When a SbTi/a-HfO2 stack is calculated with r²SCAN (remark: a learned potential made the glass), the work function of the metal surface exposed by separating the interface is 3.87 eV and the work of adhesion Wad for rigid separation is 1.21 J/m2.
We ran r²SCAN on a Ti3V/a-ZrO2 stack (remark: a learned potential made the glass) and found that its work function of the metal surface exposed by separating the interface is 3.71 eV and its work of adhesion Wad for rigid separation is 4.55 J/m2.
We ran r²SCAN on a Pd/a-ZrO2 stack (remark: a learned potential made the glass) and found that its work function of the metal surface exposed by separating the interface is 4.93 eV and its work of adhesion Wad for rigid separation is 1.20 J/m2.
We ran r²SCAN on a Cr/a-ZrO2 stack (remark: a learned potential made the glass) and found that its work function of the metal surface exposed by separating the interface is 4.09 eV and its work of adhesion Wad for rigid separation is 3.36 J/m2.
We ran r²SCAN on a Hf3In/a-HfO2 stack (remark: a learned potential made the glass) and found that its work function of the metal surface exposed by separating the interface is 3.65 eV and its work of adhesion Wad for rigid separation is 2.62 J/m2.
When Ru3Os on amorphous Al2O3 is calculated with r²SCAN (remark: a learned potential made the glass), the work function of the metal surface exposed by separating the interface is 4.53 eV and the work of adhesion Wad for rigid separation is 1.53 J/m2.
When a Ta3Ba/a-ZrO2 stack is calculated with r²SCAN (remark: a learned potential made the glass), the work function of the metal surface exposed by separating the interface is 2.42 eV and the work of adhesion Wad for rigid separation is 2.07 J/m2.
We ran r²SCAN on a BaMo/a-HfO2 stack (remark: a learned potential made the glass) and found that its work function of the metal surface exposed by separating the interface is 2.41 eV and its work of adhesion Wad for rigid separation is 2.46 J/m2.
When a Hf3Sb/a-Al2O3 stack is calculated with r²SCAN (remark: a learned potential made the glass), the work function of the metal surface exposed by separating the interface is 3.68 eV and the work of adhesion Wad for rigid separation is 1.88 J/m2.
When a CoV/a-Al2O3 stack is calculated with r²SCAN (remark: a learned potential made the glass), the work function of the metal surface exposed by separating the interface is 4.00 eV and the work of adhesion Wad for rigid separation is 2.20 J/m2.
When IrMo on amorphous Al2O3 is calculated with r²SCAN (remark: a learned potential made the glass), the work function of the metal surface exposed by separating the interface is 4.35 eV and the work of adhesion Wad for rigid separation is 2.26 J/m2.
We ran r²SCAN on a Nb3Pb/a-HfSiO4 stack (remark: a learned potential made the glass) and found that its work function of the metal surface exposed by separating the interface is 4.25 eV and its work of adhesion Wad for rigid separation is 0.702 J/m2.
When CoPb on amorphous Al2O3 is calculated with r²SCAN (remark: a learned potential made the glass), the work function of the metal surface exposed by separating the interface is 3.93 eV and the work of adhesion Wad for rigid separation is 0.182 J/m2.
We ran r²SCAN on an OsSi3/a-HfO2 stack (remark: a learned potential made the glass) and found that its work function of the metal surface exposed by separating the interface is 4.70 eV and its work of adhesion Wad for rigid separation is 1.93 J/m2.
When a Tc3Si/a-HfSiO4 stack is calculated with r²SCAN (remark: a learned potential made the glass), the work function of the metal surface exposed by separating the interface is 4.28 eV and the work of adhesion Wad for rigid separation is 1.16 J/m2.
We ran r²SCAN on a ScSi/a-Al2O3 stack (remark: a learned potential made the glass) and found that its work function of the metal surface exposed by separating the interface is 3.05 eV and its work of adhesion Wad for rigid separation is 2.22 J/m2.